orthorhombic Al4NiZr in No. 63
functional: r2SCAN
average volume of zirconium atoms by Bader partitioning: 16.2 Å^3
average volume of nickel atoms by Bader partitioning: 27.0 Å^3
average volume of aluminum atoms by Bader partitioning: 12.9 Å^3

tetragonal CaCl6Sr2 in No. 136
functional: r2SCAN+rVV10
average volume of strontium atoms by Bader partitioning: 19.0 Å^3
average volume of calcium atoms by Bader partitioning: 13.3 Å^3
average volume of chlorine atoms by Bader partitioning: 37.7 Å^3

tetragonal Au3La2PdSi4 in No. 115
functional: r2SCAN
average volume of lanthanum atoms by Bader partitioning: 21.2 Å^3
average volume of palladium atoms by Bader partitioning: 19.8 Å^3
average volume of gold atoms by Bader partitioning: 23.6 Å^3
average volume of silicon atoms by Bader partitioning: 15.2 Å^3

orthorhombic Cd3Cs2Te4 in No. 72
functional: r2SCAN+rVV10
average volume of cesium atoms by Bader partitioning: 40.1 Å^3
average volume of cadmium atoms by Bader partitioning: 23.6 Å^3
average volume of tellurium atoms by Bader partitioning: 47.6 Å^3

monoclinic Ba2In2Mg in No. 12
functional: r2SCAN
average volume of barium atoms by Bader partitioning: 33.7 Å^3
average volume of magnesium atoms by Bader partitioning: 14.3 Å^3
average volume of indium atoms by Bader partitioning: 50.6 Å^3

LaMo6Se4S4 in P1
functional: r2SCAN
average volume of lanthanum atoms by Bader partitioning: 21.9 Å^3
average volume of molybdenum atoms by Bader partitioning: 13.7 Å^3
average volume of selenium atoms by Bader partitioning: 26.1 Å^3
average volume of sulfur atoms by Bader partitioning: 23.2 Å^3

tetragonal Mn2NbPt in No. 123
functional: r2SCAN
average volume of niobium atoms by Bader partitioning: 15.0 Å^3
average volume of manganese atoms by Bader partitioning: 11.9 Å^3
average volume of platinum atoms by Bader partitioning: 21.3 Å^3

monoclinic AlLa2Pt2 in No. 15
functional: r2SCAN
average volume of lanthanum atoms by Bader partitioning: 22.4 Å^3
average volume of platinum atoms by Bader partitioning: 27.8 Å^3
average volume of aluminum atoms by Bader partitioning: 14.9 Å^3